First-principles data

cubic ordered Al₀.₇₅Ga₀.₂₅N (#221); DFT-PBEsol; lowest zone-center optical phonon frequency (negative if imaginary) 224.6 cm⁻¹
monoclinic Al₃CoNi₂ (#10); PET-OMat-S (machine-learned potential); bulk modulus B 160 GPa
zincblende CHf; DFT-PBEsol; volume 15.6 A^3/atom
NdOCl (Cmme); DFT-PBE (remark: doubtful); hole effective mass (harmonic mean over directions) 9.077 m_0